Calculated properties

HSE06 gives TiZrMg$_2$N$_4$ in P2/m an a-axis length of 5.355 Å, a unit-cell edge length b of 3.110 Å, a cell parameter along the c axis of 5.374 Å, a D$_{calc}$ of 4.797 g/cm^3, a mean nearest-neighbour distance of 2.148 Å and an angle between the a and c axes of the conventional cell of 109.5 degrees.